DFT results

Crystal; Symmetry; Method; E_form [eV/atom]
tetragonal Fe6Cu3PdIr2; P4/mmm; PET-OMat-S (machine-learned potential); 0.07